Computed values

ordered Hg0.5Zn0.5Se [Pna21], (100) slab, 14.3 Å thick; r2SCAN+D4; γ_surf: 0.3 J/m²
ordered In0.5Ga0.5F3 [R-3], (11-20) slab, 12.9 Å thick; PET-MAD-S 1.6 (machine-learned potential); γ_surf: 0.8 J/m²
La2Zr2O5Te2 [I4/mmm], (101) slab, 12.2 Å thick; HSE06; γ_surf: 0.7 J/m²
CaAg2Se2 [P-3m1], (11-20) slab, 6.4 Å thick; r2SCAN; γ_surf: 0.6 J/m²
LaGa3Al [I4mm], (100) slab, 4.5 Å thick; r2SCAN+SOC (remark: doubtful: it includes the strain energy of another functional's geometry); γ_surf: 0.8 J/m²
Sc3RhCu2 [P-3m1], (10-10) slab, 11.8 Å thick; HSE06 (remark: doubtful: it includes the strain energy of another functional's geometry); γ_surf: 1.6 J/m²
Mg2Sc2Ag3 [R-3m], (0001) slab, 21.3 Å thick; OFR2 (remark: doubtful: it includes the strain energy of another functional's geometry); γ_surf: 0.8 J/m²
Ti3Mo2Pt [P4/mmm], (110) surface, 4.4 Å film; r2SCAN+SOC (remark: doubtful: it includes the strain energy of another functional's geometry); γ_surf: 2.3 J/m²
InAl2NAs2 [P3m1], (11-20) surface, 9.6 Å film; PET-OMat-S (machine-learned potential); γ_surf: 0.6 J/m²
Nb2CuZn3 [P63/mmc], (10-10) slab, 13.0 Å thick; MACE-MPA-0 (machine-learned potential); γ_surf: 1.7 J/m²
Zn6S5Se [P31m], (10-10) slab, 17.2 Å thick; PET-OMAD-S (machine-learned potential); γ_surf: 0.4 J/m²
YAsSe [Pnma], (010) slab, 3.9 Å thick; PBEsol; γ_surf: 0.7 J/m²
ordered Mg0.2Zn0.8S0.8Se0.2 [Imm2], (100) slab, 5.8 Å thick; HSE06; γ_surf: 0.5 J/m²
Ti3Cu2O [P4132], (001) slab, 10.0 Å thick; HSE06 (remark: doubtful: it includes the strain energy of another functional's geometry); γ_surf: 2.0 J/m²
TaRh2Zn [I4/mmm], (100) slab, 4.1 Å thick; PBEsol; γ_surf: 2.4 J/m²
ordered YTe0.5S0.5 [P63/mmc], (11-20) slab, 10.0 Å thick; HSE06 (remark: doubtful: it includes the strain energy of another functional's geometry); γ_surf: 1.0 J/m²
MgY2GeO6 [R-3], (11-20) surface, 5.4 Å film; r2SCAN; γ_surf: 1.2 J/m²
Sc4InC2S [P-6m2], (11-20) slab, 5.0 Å thick; r2SCAN; γ_surf: 1.7 J/m²
Sc3Ir2Ga4 [C2/m], (110) slab, 7.8 Å thick; SOGGA (remark: doubtful: it includes the strain energy of another functional's geometry); γ_surf: 1.8 J/m²
La2PAs [R-3m], (11-20) surface, 4.3 Å film; vdW-DF-C09 (remark: doubtful: it includes the strain energy of another functional's geometry); γ_surf: 1.2 J/m²
K2AgAuS2 [C2/m], (010) surface, 12.6 Å film; HSE06; γ_surf: 0.2 J/m²
Sn2SiGe2 [C2/m], (010) surface, 5.7 Å film; r2SCAN+rVV10 (remark: doubtful: it includes the strain energy of another functional's geometry); γ_surf: 0.7 J/m²
Ru2IrCo [P-6m2], (11-20) slab, 5.3 Å thick; HSEsol (remark: doubtful: it includes the strain energy of another functional's geometry); γ_surf: 3.0 J/m²
SrPd2Ge2 [I4/mmm], (100) slab, 4.4 Å thick; PBEsol; γ_surf: 1.0 J/m²
CaPb [P4/mmm], (110) surface, 20.1 Å film; PBEsol (remark: doubtful); γ_surf: 0.6 J/m²
TiPd4 [I4/m], (110) slab, 4.4 Å thick; r2SCAN; γ_surf: 1.9 J/m²
Ta2Pt [I4/mmm], (101) surface, 13.7 Å film; r2SCAN; γ_surf: 2.7 J/m²
NaRhSe2 [R-3m], (11-20) slab, 9.4 Å thick; TM (remark: doubtful: it includes the strain energy of another functional's geometry); γ_surf: 1.0 J/m²
Sc2SiTe [R-3m], (10-10) slab, 3.4 Å thick; r2SCAN; γ_surf: 1.3 J/m²
Mg2PdGa3 [P63/mmc], (10-10) slab, 13.6 Å thick; HSE06 (remark: doubtful: it includes the strain energy of another functional's geometry); γ_surf: 0.7 J/m²
Ti4Mo3 [R-3m], (0001) slab, 12.8 Å thick; WC (remark: doubtful: it includes the strain energy of another functional's geometry); γ_surf: 2.9 J/m²
ordered AgTe0.5S0.5 [Cmc21], (100) slab, 8.9 Å thick; PBEsol; γ_surf: 0.3 J/m²